{"formula": "polar orthorhombic (Pca21) Hf0.5Zr0.5O2 with La on 6.25% of the cation sites and compensating vacancies on 1.56% of the O sites", "case": "(001) film at +2% biaxial strain, one quasi-random Hf15Zr15La2O63 cell, uniform polarization reversal through the tetragonal structure", "xc": "r2SCAN+rVV10", "remark": "the tetragonal structure is no minimum here, so the path may pass by others", "mean anion travel with respect to the cation sublattice [Å]": 0.471, "path-averaged effective charge of an anion [e]": -1.87}
{"formula": "gas-phase dissociative electron attachment e⁻ + InH(OiPr) → In(OiPr)⁻ + H", "xc": "r2SCAN-D4//ωB97X-D3(BJ)", "remark": "not checked against measurements", "0 K thermochemical threshold energy [eV]": 0.69}
{"formula": "LiCaPb", "sg": "P-6m2", "case": "crystal structure from r2SCAN", "xc": "PBEsol + Boltzmann transport with a constant mean free path", "remark": "the same calculation in r2SCAN missed its lab check", "single-band carrier concentration at 295 K from the absolute value of the mean R_H [×10²² cm⁻³]": 0.419, "carrier Hall mobility normalised to a mean free path of 1 nm at 295 K [cm2/V·s]": 4.24}
{"formula": "InGaZnO4 quenched into the amorphous state at 270 K ps⁻¹", "case": "O atom (bonded to 2 In and 1 Zn; 3.01 Å from the defect) at an O vacancy (charge 0; the missing O was bonded to 2 In and 1 Zn; nearest metals Zn at 1.7 Å, In at 1.8 Å, In at 2.3 Å, Ga at 3.2 Å and Ga at 3.2 Å)", "xc": "DFT (r2SCAN)", "remark": "not checked against measurements; a learned potential made the glass; with the core hole its sign may differ", "initial-state O 1s binding energy relative to the average for oxygen in the defect-free film [eV]": -0.39, "O 1s binding energy shift without final-state effects, relative to the same atom in the absence of the defect [eV]": 0.10}